{"formula": "gas-phase addition of N₂H₄ to WOCl₄ to form W(NH₂NH)(OH)Cl₄", "xc": "ωB97X-D3(BJ)", "Hirshfeld charge on the W in the first reactant [e]": 0.69, "H-N distance (reacting bond in the second reactant) [Å]": 1.02, "H-N Mayer bond order (reacting bond in the second reactant)": 0.99}